Computed values

Formula	Symmetry	Case	observed	Method	Remark	Result
Ti2Zr2O	P4/mmm	-0.8% biaxial strain in the (110) plane	-	MACE-MPA-0 (machine-learned potential)	-	atomic volume 16.6 Å^3/atom
Ca₂MnSbO₆	C2/m	+3.6% shear strain between [001] and [010]	-	DFT (r2SCAN)	not the ground state	hole effective mass (harmonic mean over directions) 1.406 m_0; maximum local spin moment 3.407 μ_B; strain energy 3.936 meV atom⁻¹; shear stress σ_s 2.962 GPa
Sr₂IrO₄	P4/mmm	-1% biaxial strain in the (100) plane	unstrained Sr2IrO4 (I41/acd): band gap = 0.62 eV (approximate value)	hybrid DFT (HSE06)	-	calculated band gap 1.99 eV
stannite Cu₂MnSnS₄	I-42m	-0.5% uniaxial strain along [001]	-	MACE-MPA-0 (machine-learned potential)	-	atomic volume 20.6 Å^3/atom
Ag2ZnSiSe2Te2	C2	-	-	rSCAN	-	calculated E_g^dir 0.677 eV
In4NAs2Sb	R3m	-1% uniaxial strain along [0001]	-	hybrid DFT (HSE06)	-	density of states within about 0.2 eV of the Fermi energy 0.092 states/eV per atom
TbOF	Cmme	-	-	DFT (PBEsol)	-	maximum local spin moment 5.819 μ_B
NiGaSe₂	P-4m2	-	-	PET-OMat-S (machine-learned potential)	-	bulk modulus 62 GPa
In₄Al₃P₆Sb	R3m	-	-	hybrid DFT (HSE06)	-	electron band mass 0.13 m_0
BaMgYTaO₆	F-43m	-	-	DFT (PBEsol)	-	electron band mass 0.65 m_0
Nb₃PdO₈	Cm	-	-	DFT (r2SCAN)	-	calculated band gap 0.00 eV
ZnAl2B6	P6/mmm	-	-	DFT (PBEsol)	without LO-TO splitting	highest Γ-point phonon frequency 950 cm-1
ScInO₃	R-3	-	-	DFT (PBEsol)	-	Debye temperature Θ_D from the average sound velocity 484.9 K
MnCuGa₂	P4/mmm	-	-	WC	-	density of states within about 0.2 eV of the Fermi energy 0.393 states/eV per atom; average Fermi velocity 4.879 10⁵ m/s; spin polarization near the Fermi level 17.62 %; maximum local spin moment 2.294 μ_B; spin-orbit-induced magnetic anisotropy energy (positive for an easy axis) 0.086 meV atom⁻¹; E_MCA/V (easy axis positive) 1.052 MJ/m³
IrSi₂	Fm-3m	-	-	sX-LDA	-	density of states within about 0.2 eV of the Fermi energy 0.286 states/eV per atom; average Fermi velocity 9.591 10⁵ m/s
bcc Fe	Im-3m	-2.4% uniaxial strain along [111], other dimensions held	unstrained Fe (bcc, Im-3m): ordered moment = 2.2 μB (for Fe, 0 K, neutron diffraction)	WC	-	density of states within about 0.2 eV of the Fermi energy 0.936 states/eV per atom; average Fermi velocity 4.352 10⁵ m/s; spin polarization near the Fermi level 39.66 %; maximum local spin moment 2.070 μ_B
TaPtNi₂	P4/mmm	-	-	OFR2	-	density of states within about 0.2 eV of the Fermi energy 1.230 states/eV per atom; average Fermi velocity 1.947 10⁵ m/s
ordered Ta₀.₅Nb₀.₅As	Imm2	-2.4% biaxial strain in the (001) plane	-	PBEsol+DMFT	-	maximum PM-phase persistent d-shell moment 0.020 μ_B; max. d-shell μ_inst 1.724 μ_B; m*/m_band 1.049
Y₉Al₃SO₂	P-3m1	-	-	vdW-DF3-opt1	-	atomic volume 22.3 Å^3/atom
Nb4Ga3	P6/mmm	+1% uniaxial strain along [1-100]	-	hybrid DFT (HSE06)	-	density of states within about 0.2 eV of the Fermi energy 0.468 states/eV per atom
CsBi₄Te₆	C2/m	+2% biaxial strain in the (100) plane, other dimensions held	-	PET-OMAD-S (machine-learned potential)	-	strain energy 5.070 meV atom⁻¹; average of the two in-plane principal stresses (tension taken as positive) 1.075 GPa
CeSF	P6₃/mmc	-	-	DFT (PBEsol)	-	net spin moment 0.33 Bohr magnetons per atom
VNi₂Te₆	C2/m	-	-	hybrid DFT (HSE06)	-	density of states within about 0.2 eV of the Fermi energy 0.191 states/eV per atom; spin polarization near the Fermi level 12.01 %; maximum local spin moment 2.051 μ_B
AgTeS₂	Pmn2₁	at 3 GPa	-	DFT (r2SCAN)	-	longest Te–X distance (X = first-shell neighbor) 2.374 Å; volumetric strain -8.498 %